- hydroxylated monoclinic ZrO2(-111), with 4.5 bridging OH per nm², H2 adsorbed on a full inhibitor layer of butylphosphonic acid (bound by BuPO3H2 + OH* → PC4H10O3* + H2O; 4.5 per nm²), 1.33 nm² cell, gas at 10 Pa: transition-state theory on rev-vdW-DF2//r2SCAN+rVV10 (remark: r2SCAN+rVV10 missed its lab check on layers' densities and losses; the reference surface relaxed to a lower form) log10 of the equilibrium fractional coverage of the molecular (non-dissociated) precursor state at 250 °C, ignoring its reactions -6.6
- Cl/Si(100)-(2×1) at one Cl per dimer atom, aniline adsorbed, surface cell area 1.18 nm², p = 10 Pa: transition-state theory on optB88-vdW//r2SCAN+rVV10 (remark: not checked against measurements) log10 of the equilibrium fractional coverage of the molecular (non-dissociated) precursor state at 250 °C, ignoring its reactions -8.2
- amorphous HfO<sub>2</sub> with 6.7×10¹⁴ OH/cm², HfI4 adsorbed on a full inhibitor layer of bis(dimethylamino)dimethylsilane (bound by SiMe2(NMe2)2 + H* → SiC4H12N* + C2H7N; 1.7 per nm²), surface cell area 1.19 nm², p = 10 Pa: transition-state theory on ωB97M-V//r2SCAN+rVV10 (remark: not checked against measurements; one patch of a glass that a learned potential made; with estimated vibrations) log10 of the equilibrium fractional coverage of the molecular (non-dissociated) precursor state at 250 °C, ignoring its reactions -7.8
- amorphous Si<sub>3</sub>N<sub>4</sub>, surface groups: 4.3 NH<sub>2</sub>/nm² + 4.3 NH/nm², benzoic acid adsorbed, surface cell area 1.16 nm², p = 10 Pa: transition-state theory on ωB97M-V//r2SCAN+rVV10 (remark: not checked against measurements; one patch of a glass that a learned potential made; the slab has a lower form) log10 of the equilibrium fractional coverage of the molecular (non-dissociated) precursor state at 250 °C, ignoring its reactions -3.5